Cu substituting for Ni in NiRhF6 (R-3) (1 in 4) was studied in DFT-PBEsol, where its substitution energy E_sub equals 0.52 eV.
Ag substituting for Hg in HgGeF6 (R-3) (1 in 4) was studied in DFT-PBEsol, where its substitution energy E_sub equals 1.43 eV.
In_Ge (next to 1 Ge and 4 Rh) in Y2IrRh3Ge4 (C222) (1 out of 12) was studied in hybrid DFT (HSE06) (remark: doubtful: it includes the strain energy of another functional's geometry), where its substitution energy E_sub equals 1.31 eV.
Within r2SCAN-L, Pd substituting for Au (site 1 of 2) in AuAg2 (P-62m) (1 in 9) (remark: doubtful: it includes the strain energy of another functional's geometry) is found to have a substitution energy E_sub of -0.13 eV.
Within HSE06+D3(BJ), Cl_Se (site 2 of 5) in Ga4Al4Te3Se5 (P3m1) (1 out of 20) (remark: doubtful: it includes the strain energy of another functional's geometry) is found to have a substitution energy E_sub of 1.00 eV.
Within DFT-PBEsol, Cd substituting for Fe in cubic perovskite SrFeO3 (Pm-3m) (1 in 7) is found to have a substitution energy E_sub of 2.92 eV.
Sb_Se (site 1 of 4) in HfSn3Se8 (P-1) (1 out of 16) was studied in rVV10 (remark: doubtful), where its substitution energy E_sub equals 0.85 eV.
As_Te in Mg2SiTe4 (I-42m) (1 out of 20) was studied in PET-OMat-S+D3(BJ) (machine-learned potential), where its substitution energy E_sub equals 1.03 eV.
Within DFT (r2SCAN), Hf_Zr in ZrTa3Nb4 (P4/mmm) (1 out of 4) is found to have a substitution energy E_sub of -0.07 eV.
Within r2SCAN+SOC, Sb_Pt (next to 2 Cu and 10 Pt) in Pt7Cu (Fm-3m) (1 out of 28) (remark: doubtful: it includes the strain energy of another functional's geometry) is found to have a substitution energy E_sub of -0.40 eV.
Within DFT (r2SCAN), Hf substituting for Zr (14-fold site) in Zr9Mo4O3 (P63/mmc) (1 in 18) is found to have a substitution energy E_sub of -0.03 eV.
Li_Zn (site 4 of 4) in MgZn2O3 (P3m1) (1 out of 16) was studied in rev-vdW-DF2 (remark: doubtful: it includes the strain energy of another functional's geometry), where its substitution energy E_sub equals 0.55 eV.